Computed values

With PET-MAD-S 1.6 (machine-learned potential), we obtain for Mo_V (q = 0) in V₃Mo₄ in R3̄, #148 (in the molybdenum-rich limit, using a cell of 28 atoms) an E_f of -0.20 eV.